Calculated properties

(0 0 1) Pt2BP7F24 surface in #6 by r²SCAN+rVV10 -> surface energy per unit area 0.11 J m-2
(0 1 0) K2In2GeSe6 surface in #9 by r²SCAN+rVV10 (remark: perhaps lowered by a distortion) -> surface energy per unit area 0.35 J m-2